Calculated properties

BaAu3Si (P4/nmm) by SevenNet-0 (machine-learned potential) -> Hill shear modulus 15.95 GPa, VRH Young's modulus 44.12 GPa, second-order elastic constant C11 67.59 GPa, second-order elastic constant C12 50.10 GPa, second-order elastic constant C13 62.99 GPa, second-order elastic constant C33 115.7 GPa
rhombohedral Zr5Se8 (R-3m, No. 166) by vdW-DF3-opt2 -> calculated bandgap 0.0 eV